Simulation summary

Calculations on the reaction Mo(cyclo[C(CH2)CHCHCHCHCH])(PhMe)* → Mo(PhMe)* + cyclo[C(CH2)CHCHCHCHCH]* on Mo(110) with rev-vdW-DF2 (remark: the saddle has no imaginary mode on a rigid slab; the barrier may be far too high, as the path may not begin at the reactant's lowest pose) yield a breaking Mo-C bond distance at the TS of 3.10 angstrom, a net Bader charge of the adsorbate at the transition state of -1.84 e and a ZPVE correction to the forward barrier height of 0.02 eV.
Calculations on the gas-phase dissociation ZnEtCl⁻ → ZnEt + Cl⁻ with ωB97M-V//ωB97X-D3(BJ) (remark: not checked against measurements) yield a dissociation energy at 0 K of 1.27 eV.